First-principles data

compound	case	functional	remark	result
dissociation of adsorbed SiFI into SiI* and F* on Si-terminated NbSi<sub>2</sub>(10-12)	-	harmonic transition-state theory on r²SCAN+rVV10//rev-vdW-DF2	the same calculation in rev-vdW-DF2 missed its lab check on barriers; a pose with a barely broken bond is lower; the surface itself rearranges	base-10 logarithm of the per-site reverse rate constant in s⁻¹ at 300 °C and unit coverages 4.2
surface step NH<sub>3</sub>* + F* → NH<sub>2</sub>* + HF* on the (111) face of rhodium	-	r²SCAN+rVV10//rev-vdW-DF2	not checked against measurements; the slab's lower magnetic state isn't used	energy of reaction with all species adsorbed separately 0.51 eV
Co native oxide surface model: wurtzite CoO(0001), 5.7 OH/nm², all bridging	reaction O-H* + HfCl4 → O-HfCl3* + HCl, 1.40 nm² supercell, gas pressure 10 Pa	transition-state theory on r²SCAN+rVV10	this method missed its lab check on sticking probabilities; includes a rearrangement of the surface; other bonds change too; the products lie above the transition state; the saddle covers only an earlier part of the step; the saddle covers only part of the step; with estimated vibrations	Arrhenius activation energy for reaction from the adsorbed state (250 °C) 0.52 eV; log10(ν / s⁻¹) of the reaction out of the adsorbed state at 250 °C 12.3; log10 of the forward rate constant from the adsorbed state (s⁻¹) at 250 °C 7.3
nitrogen at the coincidence boundary joining the (110) planes of molybdenum and body-centred cubic tantalum	one solute per 0.63 nm² of interface, lattice-matched at 9:8 surface cells with a 19.5° twist, mismatch strain of 1.1% and 1.1% taken up by Ta	PBEsol	the same calculation in r2SCAN missed its lab check; an idealized interface, with no sites tried inside the Ta; an atom of the conductor has entered the other material	ΔW<sub>sep</sub> per solute atom (Rice-Wang), solute on the Mo fracture surface, negative for embrittlement -0.41 eV
5-layer stack of WS2 in AbA BcB CbC BcB CaC stacking	site order: bottom to top, uppercase = anion	rev-vdW-DF2	not checked against measurements	valence band edge referenced to the upper vacuum level -5.428 eV; conduction band minimum relative to the top vacuum level -4.363 eV
gaseous CBr2I	name: dibromoiodomethyl radical	ωB97X-D3(BJ)	-	zero-point energy correction 0.148 eV
alpha-calcium fluoride	complex formed by the fluorine self-interstitial and the hydrogen interstitial (F<sub>i</sub>–H<sub>i</sub>), most stable geometry for each charge state	HSE06	the supercell may bias an open shell's anisotropy; not checked against measurements	defect level E(+1/0) − E<sub>v</sub>, hydrostatic strain with ΔV/V₀ = -1.5% 0.688 eV; defect level E(+1/0) − E<sub>v</sub>, hydrostatic strain with ΔV/V₀ = +1.5% 0.778 eV; defect level (+1/0) above E<sub>v</sub> with -2% biaxial strain in the (001) plane, in the energetically preferred orientation 0.608 eV; defect level (+1/0) above E<sub>v</sub> with +2% biaxial strain in the (001) plane, in the energetically preferred orientation 0.721 eV; thermodynamic transition level (+1/0) relative to the valence band maximum, uniaxial stress along [110] giving -1% strain, energetically preferred orientation 0.731 eV; thermodynamic transition level (+1/0) relative to the valence band maximum, uniaxial stress along [110] giving +1% strain, energetically preferred orientation 0.749 eV
borophosphosilicate glass (BPSG) with 3 B and 2 P atoms per 14 Si atoms (Si<sub>28</sub>B<sub>6</sub>P<sub>4</sub>O<sub>75</sub> cell)	reaction P-O + HF → P-F + H-O of one molecule with one P-O bond, at a representative 1.56 Å P–O bond, attacked P coordinated by 4 O, leaving O by 1 P and 1 Si, P–O–Si angle 151°	PBE0-D3(BJ) on r²SCAN+rVV10 geometries	not checked against measurements; the glass is a bond-switching model	relative energy ΔE of the reactant complex (free gas + empty glass = 0) -0.44 eV
reaction MoCp2Cl2* → MoCpCl2* + (Cp)* on Mo(110)	-	r²SCAN+rVV10//rev-vdW-DF2	this method puts whole depositions too far uphill	energy of reaction with all species adsorbed separately -3.16 eV
amorphous InGaZnO4	O atom (bonded to 2 In, 1 Ga and 1 Zn; to 1 In, 1 Ga and 1 Zn without the defect; 3.55 Å from the defect) at an O vacancy (charge +2; the missing O was bonded to 1 Ga and 2 Zn; nearest metals Zn at 2.0 Å, Zn at 2.0 Å, Ga at 2.6 Å, Ga at 2.9 Å and In at 3.7 Å)	HSE06 on r²SCAN geometries	such values missed their lab check; a learned potential made the glass; includes a lasting rearrangement of the glass	¹⁷O NMR quadrupolar coupling parameter C_Q -2.15 MHz
a-In–Ga–Zn–O with cation ratio In:Ga:Zn = 3:1:1	In atom (bonded to 6 O; to 5 O without the defect; 2.77 Å from the defect) at interstitial H (charge -1; as a hydroxyl; nearest metals In at 2.7 Å, In at 2.8 Å, In at 2.9 Å, Ga at 2.9 Å and Zn at 3.1 Å)	LAK on r²SCAN geometries	such values missed their lab check, which had only other elements; a learned potential made the glass; it may ionize in a larger cell; metals trap two of the electrons, and in HSE06 such forms are almost never as stable as charge +1; includes a lasting rearrangement of the glass	indium-115 quadrupolar coupling C_Q -171 MHz
rock-salt MgO with 2 Be for Mg in 16 formula units	one quasi-random cell, (111) film at 0% biaxial strain, space group Cm	PBEsol	not checked against measurements	lowest zone-centre optical mode frequency (32-atom cell, LO–TO splitting neglected) 197 cm⁻¹; highest long-wavelength optical phonon frequency (32-atom cell, no longitudinal-transverse splitting) 843 cm⁻¹
gas-phase reaction Mo(cyclo[CH2CHCHCHCHCHCH])(CO)2 + HOSiH2OSiH2OH → MoH(cyclo[CH2CHCHCHCHCHCH])(OSiH2OSiH2OH)(CO)2	second reactant: a molecular model of a pair of neighbouring silanols; surface modeled: silica	PW6B95-D3(BJ)//ωB97X-D3(BJ)	not checked against measurements; a species has a lower, rearranged form	ΔH<sub>r</sub>(T = 298 K) -75.3 kJ/mol
coherent rutile TiO<sub>2</sub>/SnO<sub>2</sub> multilayer with periodic (110) stacking	3 and 1 cation planes in turn, stress-free, space group P1, the ideal rutile cell's axes a ≤ b	r²SCAN+rVV10	not checked against measurements; the rutile cell can't hold a distortion that may lower it	cell length a 4.639 Å; lattice parameter b 4.644 Å; lattice constant c 3.017 Å; volume per formula unit 32.50 Å³; maximum lattice angle deviation from 90° 0.7 degrees
gas-phase dissociative ionization e⁻ + Ta(NEt)Cl3 → Ta(NEt)Cl2⁺ + Cl + 2 e⁻	-	ωB97M-V//ωB97X-D3(BJ)	not checked against measurements	thermochemical threshold E<sub>th</sub>(0 K) 12.68 eV
CsCl-type IrAl(110) under a thin melt-quenched SiO2 layer deposited with about 4 extra O atoms per nm²	layer with 41 atoms nm⁻², mean of 2 structures, cell cross-section 101 Å²	r²SCAN + Boltzmann transport	this method missed its lab check on pure metals; a learned potential made the layer; a wider cell would probably scatter more	surface diffuseness 1 − p (0 = fully specular) 0.486; dρ/d(1/t) per surface in the thick-film limit, averaged over transport directions 21.10 μΩ cm nm; one surface's contribution to (ρ − ρ<sub>0</sub>)d in a thick film with current along [001] 16.52 μΩ cm nm; one surface's contribution to (ρ − ρ<sub>0</sub>)d in a thick film with current along [1-10] 25.52 μΩ cm nm
the reaction SiHF3* → SiHF2* + F* on Si-terminated TaSi2(10-12)	-	harmonic transition-state theory on optB88-vdW//rev-vdW-DF2	the same calculation in rev-vdW-DF2 missed its lab check on barriers; a lower path, on which other bonds change too, may exist	lg(k<sub>fwd</sub>/s⁻¹) at 200 °C 2.7; lg(k<sub>fwd</sub>/s⁻¹) at 300 °C 4.2; lg(k<sub>fwd</sub>/s⁻¹) at 400 °C 5.3; base-10 logarithm of the per-site reverse rate constant in s⁻¹ at 300 °C and unit coverages 4.8; log₁₀ of the surface reaction probability per collision from the gas phase at 300 °C -8.5
the reaction cyclo[CCCHCHCHCH]* → CCHCHCHCHC* on Ru(0001)	-	rev-vdW-DF2	not checked against measurements	energy of reaction with all species adsorbed separately -0.94 eV
free-standing rutile (P42/mnm) TiO<sub>2</sub>(110) slab with 4 cation layers	+2% in-plane biaxial strain, unpassivated	HSE06 on r²SCAN+rVV10 geometries	not checked against measurements	surface energy σ (mean of both faces, relative to the equally strained crystal) 0.49 J/m^2; abs(E<sub>vac</sub>(top face) − E<sub>vac</sub>(bottom face)) 0.00 eV
In<sub>2</sub>O<sub>3</sub>(111) (bixbyite, fluorinated, F coverage 10.1 nm⁻²)	surface In atom (bonded to 3 F and 3 O; 1.8 Å below the surface's top heavy atom)	PBEsol ΔSCF on r²SCAN+rVV10 geometries	its lab check passed, but had no case like this; one of several forms of this termination	ΔBE(In 3d5/2) vs. the substrate peak 0.03 eV
amorphous In-Ga-Zn oxide (In:Ga:Zn = 4:1:1)	In atom (bonded to 5 O; to 4 O without the defect; 3.73 Å from the defect) at an O vacancy holding one H (charge +1; as H on metal; the missing O was bonded to 4 In; nearest metals In at 2.0 Å, In at 2.1 Å, In at 2.2 Å, In at 2.8 Å and In at 3.7 Å)	LAK on r²SCAN geometries	such values missed their lab check, which had only other elements; a learned potential made the glass	indium-115 quadrupolar coupling C_Q 205 MHz
amorphous HfO2 with 6.7 OH per nm²	C atom (bonded to 3 H and C; one of 2 alike) of intact adsorbed acetone, coverage 0.84 per nm²	r²SCAN ΔSCF on r²SCAN+rVV10 geometries	its lab check passed, but had no case like this; one small patch, and a learned potential made the glass; a bond of the surface opens	C 1s binding energy (referenced to the vacuum level of the adsorbate-free surface, calibrated to one measured line) 289.23 eV
Zn/Zr co-substituted wurtzite AlN with cation-site fractions of 12.5% Zn and 12.5% Zr	zero stress, one Al<sub>36</sub>Zn<sub>6</sub>Zr<sub>6</sub>N<sub>48</sub> special quasirandom structure (SQS), single-domain	HSE06	the same calculation in r2SCAN+rVV10 missed its lab check	piezoelectric tensor component d<sub>33</sub> 12.1 pm/V; piezoelectric tensor component d<sub>31</sub> -4.5 pm/V; piezoelectric tensor component d<sub>15</sub> -2.8 pm/V; thin-film piezoelectric coefficient d33,f along c, substrate-clamped 8.01 pm/V
H-terminated Ge(111) (one H per surface Ge atom)	etch step (*Ge)3GeH + H2O(g) + H2O(g) → (*Ge)3Ge(OH) + H2(g) + H2O(g) (H2O replacing H, with a second H2O as the proton's relay), 1.25 nm² slab model	HSE06-D3(BJ)//r²SCAN+rVV10 with a CCSD(T) cluster correction	not checked against measurements	coadsorption energy E<sub>coads</sub> of both reactant molecules (negative = bound) -0.43 eV; E(separated products) − E(separated reactants) 0.07 eV; ΔE<sub>rxn</sub> from isolated reactants to adsorbed products (before desorption) -0.31 eV; energy to remove the two co-adsorbed product molecules to the gas phase 0.37 eV